First-principles data

formula & symmetry & case & theory & remark & result \\
\hline
amorphous SiO2 with 4.1 OH per nm² & - & reaction O-H* + Hf(OtBu)4 → O-Hf(OtBu)3* + tBuOH (Hf(OtBu)4 = tetrakis(tert-butoxo)hafnium) at a full inhibitor layer of bis(dimethylamino)dimethylsilane (bound by SiMe2(NMe2)2 + H* → SiC4H12N* + C2H7N; 2.1 per nm²), 1.45 nm² cell & ωB97M-V//r2SCAN+rVV10 & not checked against measurements; one patch of a glass that a learned potential made; the slab has a lower form & transition-state energy (relative to the separated reactants) 0.24 eV; reaction energy (from the separated reactants to the adsorbed products) -0.62 eV; reaction energy (from the separated reactants to the separated products) -0.17 eV \\
gas-phase DI channel e⁻ + AlH2I → 2e⁻ + AlHI⁺ + H & - & - & CCSD(T)//ωB97X-D3(BJ) & not checked against measurements & thermochemical threshold energy at 0 K 10.61 eV \\
hafnium silicide (HfSi) & Pnma, No. 62 & Hf-rich by 0.2 at.% & r2SCAN + transition-state theory with r2SCAN vibrations & this method missed its lab check on diffusion in compounds; a lower path may exist & Arrhenius activation energy at 300 °C of the net-transport (not tracer) diffusivity of Hf (along c) 3.53 eV; log10 of the net-transport (not tracer) diffusivity of Hf in cm²/s at 100 °C (along c) -51.7; log10 of the net-transport (not tracer) diffusivity of Hf in cm²/s at 300 °C (along c) -34.9; log10 of the net-transport (not tracer) diffusivity of Hf in cm²/s at 400 °C (along c) -30.3; prefactor of the net-transport (not tracer) diffusivity of Hf (along c) 0.0002 cm²/s; activation volume of the net-transport (not tracer) diffusivity of Hf (along c) 0.64 atomic volumes \\
(111) face of silicon with one hydrogen atom bonded to each outermost atom & - & recoil ejection of SiH from the surface, kick 25° from the outward normal at a random open azimuth to the group SiH as a whole, which has 3 Si-Si bonds to the surface and whose Si lies 1.50 Å below the highest atom, 1.15 nm² cell at 0 K, one trajectory after a recoil of 10.03 eV & r2SCAN molecular dynamics & - & force pulling the SiH back (at 7.88 fs) 3.49 eV/Å; force pulling the SiH back (at 15.02 fs) 4.66 eV/Å; force pulling the SiH back (at 24.85 fs) 3.32 eV/Å; force pulling the SiH back (at 37.5 fs) 1.53 eV/Å; force pulling the SiH back (at 52.21 fs) 1.30 eV/Å; force pulling the SiH back (at 71.81 fs) 0.39 eV/Å \\
gas-phase reaction BMe2(OMe) → BMe(OMe) + Me & - & - & a collision-limit estimate on ωB97M-V//PBE0-D3(BJ) & not checked against measurements & log10 of an upper bound on the high-pressure rate constant in s⁻¹ (200 °C) -29.6; log10 of an upper bound on the high-pressure rate constant in s⁻¹ (300 °C) -21.2; log10 of an upper bound on the high-pressure rate constant in s⁻¹ (400 °C) -15.3 \\
gaseous GaMe2I & - & name: iododimethylgallium & ωB97M-V//ωB97X-D3(BJ) & - & I 5p share of the orbital emptied by vertical ionization 86 %; C 2p share of the orbital emptied by vertical ionization 11 %; root-mean-square radius of the orbital emptied by vertical ionization 1.9 Å \\
gaseous Fe(CO)3(OH2) & - & name: aquatricarbonyliron & r2SCAN-D4//ωB97X-D3(BJ) & not checked against measurements; the double hybrid and the other functionals disagree; a ground state's spin is unsure & adiabatic electron affinity (the anion is in loosely held pieces) 1.40 eV; anion vertical detachment energy (the anion is in loosely held pieces) 2.74 eV \\
entrance-channel complex of the gas-phase MoO2F2 + CH3 → MoO2F + CH3F abstraction & - & calculated as a doublet & PW6B95-D3(BJ)//ωB97X-D3(BJ) & not checked against measurements & enthalpy at 298 K relative to the separated reactants -11.3 kJ/mol \\
thermal ALD process for NiSi with Ni(PF3)4 as the first precursor and SiH2Cl2 as the second reactant on Ni- and Si-co-terminated NiSi(111) & - & doses: 10 Pa for 2 s then 100 Pa for 10 s, with 5 s purges & a mean-field microkinetic model on r2SCAN+rVV10//rev-vdW-DF2 (worse than guessing on published processes) & this model missed its lab check; no growth of NiSi; that may be false, as this functional puts deposition too far uphill & net Ni growth per cycle (200 °C) 0.00 atoms/nm²; net Si growth per cycle (200 °C) 0.00 atoms/nm²; net Ni growth per cycle (300 °C) 0.00 atoms/nm²; net Si growth per cycle (300 °C) 0.00 atoms/nm² \\
a-Ta2O5 with a surface OH coverage of 4.7 per nm² & - & reaction O-H* + MoO2Br2 → O-MoO2Br* + HBr, A = 1.27 nm², P = 10 Pa & transition-state theory on rev-vdW-DF2//r2SCAN+rVV10 & this method missed its lab check on sticking probabilities; a lower path may exist; includes a surface proton's move; one patch of a glass that a learned potential made; the slab has a lower form; with estimated vibrations & Arrhenius activation energy of the reaction from the adsorbed state (250 °C) 0.61 eV; log10 of the rate constant of the reaction from the adsorbed state in s⁻¹ (250 °C) 7.7 \\
a perfect crystal of bcc Mo & - & pulled normal to (321) at 0 K with the lateral lattice held and no shear, in its smallest cell, which allows no slip, tension positive & RPBE & - & normal stress (at 0% strain) -0.2 GPa; normal stress (at 3% strain) 10.5 GPa; normal stress (at 6% strain) 18.7 GPa; normal stress (at 9% strain) 25.1 GPa; normal stress (at 12% strain) 30.0 GPa; normal stress (at 15% strain) 33.4 GPa \\
bare (0001) face of ruthenium & - & reaction Ru(dmbd)(CO)3 → Ru(dmbd)(CO)2* + CO* (Ru(dmbd)(CO)3 = tricarbonyl(2,3-dimethylbutadiene)ruthenium) at a full inhibitor layer of butylphosphonic acid (bound by BuPO3H2 → PC4H10O3* + ½ H2; 5.7 per nm²), less one molecule per cell,, A = 1.57 nm², P = 10 Pa & transition-state theory on rev-vdW-DF2//r2SCAN+rVV10 & not checked against measurements; from a constrained structure, not a true saddle; the reference layer relaxed to a lower form; the top may be a constrained point on the way into the layer; with estimated vibrations & log10 of the rate constant of the reaction from the adsorbed state in s⁻¹ (250 °C) -18.5 \\
wurtzite GaN with Zn on 4.17% of the cation sites and Ta on 2.08% of the cation sites & - & stress-free, one quasi-random Ga45Zn2TaN48 cell & HSE06 hybrid DFT & not checked against measurements & longitudinal sound speed along c at open circuit 7.90 km/s \\
m-ZrO2 & - & H_i–C_O pair, ground-state configuration in each charge state & DD-r2SCAN & not checked against measurements & lowest principal value of the elastic dipole (positive if it expands the crystal) (charge +3, Fermi level at the valence band top) 2.3 eV; middle principal value of the elastic dipole (positive if it expands the crystal) (charge +3, Fermi level at the valence band top) 11.8 eV; highest principal value of the elastic dipole (positive if it expands the crystal) (charge +3, Fermi level at the valence band top) 17.7 eV \\
amorphous In-Ga-Zn oxide (In:Ga:Zn = 1:3:2) & - & O atom (bonded to 1 In, 1 Ga and 2 Zn; 3.70 Å from the defect) at interstitial H (charge -1; as a hydroxyl; nearest metals Zn at 2.5 Å, In at 2.7 Å, Ga at 2.8 Å, In at 2.8 Å and In at 3.0 Å) & HSE06 on r2SCAN geometries & such values missed their lab check; a learned potential made the glass; metals trap two of the electrons, and in HSE06 such forms are almost never as stable as charge +1; includes a lasting rearrangement of the glass & quadrupole coupling C_Q of ¹⁷O -3.45 MHz \\
gaseous SiCl3(SH)⁺ & - & doublet, cation of: trichloro(sulfanyl)silane & ωB97X-D3(BJ) & - & shortest Si-Cl distance (center to ligand) 1.977 Å; longest Si-Cl distance (center to ligand) 1.985 Å; Si-S distance 2.268 Å; Cl-Si-Cl angle 116 degrees; smallest Cl-Si-S angle 101 degrees; largest Cl-Si-S angle 104 degrees \\
a-InGaZnO4 at a low density of 4.75 g/cm³ & - & O atom (neighbours Ga at 1.80 Å (which has 4 O), Zn at 1.90 Å (4 O), Zn at 2.01 Å (4 O); 1.72 Å from the defect) at an O vacancy (charge +2; the missing O was bonded to 1 In, 1 Ga and 1 Zn; nearest metals Zn at 1.7 Å, In at 2.3 Å, Ga at 2.3 Å, Ga at 3.3 Å and Zn at 3.5 Å), convolved with a 1 eV broadening function, energies calibrated on the observed peak of ZnO & r2SCAN with half a core hole & not checked against measurements; a learned potential made the glass & peak cross-section of the O K-edge absorption (the only peak) 1.52 Mb \\
4H-SiC & P63mc, No. 186 & Zn_Si, 2b site, CN = 4 (C), d_avg = 1.89 Å & HSE06 hybrid DFT & a charge may not be stable & emission width at 300 K (electron capture at charge -1) 0.40 eV \\
rutile TiO2 with 1 Ti replaced by Ga and 1 interstitial hydrogen in a supercell of 16 formula units & - & lowest in energy of the arrangements tried, relaxed to σij = 0, P1 space group, indexed on the ideal rutile cell with a ≤ b & r2SCAN+rVV10 & not checked against measurements; the rutile cell can't hold a distortion that may lower it; the cell is polar, so this may be a frozen ferroelectric's response; undoped rutile TiO2 comes out much too soft; includes local shifts around the defects & ionic polarization from formal charges 2.4 μC/cm² \\
the gas-phase dissociative ionization e⁻ + SnF4(C2H4) → SnF3(C2H4) + F⁺ + 2 e⁻ & - & - & r2SCAN-D4//ωB97X-D3(BJ) & not checked against measurements & thermochemical threshold energy at 0 K 21.94 eV \\
TiO2 (anatase, 12 f.u.) with 2 of the Ti sites occupied by Ga and 1 of the O sites vacant & - & stress-free C2/m cell, most stable atomic arrangement found, axes from the ideal anatase unit cell (a ≤ b) & PBEsol on r2SCAN+rVV10 geometries & this method missed its lab check & optical permittivity along a 6.08; optical permittivity along b 5.67; optical permittivity along c 5.73 \\
the gas-phase dissociation BOI → BI + O & - & - & ωB97M-V//ωB97X-D3(BJ) & not checked against measurements & bond dissociation energy at 0 K 8.54 eV \\
wurtzite ZnO & P63mc & Mg on Zn's site next to a vacancy of Zn, charge +1, spin 3/2, about Cs symmetry, nucleus: Zn with 4 O at 1.94 to 2.01 Å, 2.01 Å from the atom with the most spin, mean of 2 alike & PBEsol on HSE06 geometries & - & quadrupole coupling eQVzz/h of ⁶⁷Zn 10.2 MHz; net spin on the atom (in its Voronoi cell) 0.024 electrons \\
brookite (TiO2)_8 containing 1 substitutional Ge at Ti positions & - & unstressed & DFT-LDA & the same calculation in r2SCAN+rVV10 missed its lab check; these methods wrongly put other TiO2 phases below rutile; the brookite cell's phonons weren't tested & energy relative to the rutile phase -18.6 meV per formula unit \\